First-principles data

* Ti3Cu (P4/mmm): DFT-LDA D(E) averaged from about 0.4 eV below to about 0.4 eV above E_F 1.070 states/eV per atom
* Ni4PtCoFe6 (#8), V_Fe[0] (site 6 of 6), 36-atom cell: r2SCAN+rVV10 D(E) averaged from about 0.4 eV below to about 0.4 eV above E_F 0.710 states/eV per atom, spin polarisation near the Fermi level -61.66 %, total spin moment per cell 64.23 Bohr magnetons, maximum local spin moment 3.137 Bohr magnetons
* Zn3Hf3N (#227), Ag_Zn (6-fold site), 1 in 12: r2SCAN meta-GGA D(E) averaged from about 0.4 eV below to about 0.4 eV above E_F 0.556 states/eV per atom
* Ni2InBi (P-6m2), neutral In-on-Bi antisite (site 1 of 2), 36-atom cell: HISS D(E) averaged from about 0.4 eV below to about 0.4 eV above E_F 0.354 states/eV per atom
* Ga2Fe6B (#157), Fe_Ga[0], 27-atom cell: DFT (PBEsol) D(E) averaged from about 0.4 eV below to about 0.4 eV above E_F 0.806 states/eV per atom, spin polarisation near the Fermi level -26.73 %, total spin moment per cell 39.47 Bohr magnetons, maximum local spin moment 2.350 Bohr magnetons
* Sc4RhZnGa2 (R-3m), neutral Zn vacancy, 32-atom cell: DFT-LDA D(E) averaged from about 0.4 eV below to about 0.4 eV above E_F 0.636 states/eV per atom
* Ge2C (#119): DFT (PBEsol) (remark: doubtful: the average over energy may be far from the value at the Fermi level itself, and can even change the other way) D(E) averaged from about 0.4 eV below to about 0.4 eV above E_F 0.103 states/eV per atom
* MoW4Ta (#11), Sc_Ta, 1 in 4: HSE12 D(E) averaged from about 0.4 eV below to about 0.4 eV above E_F 0.332 states/eV per atom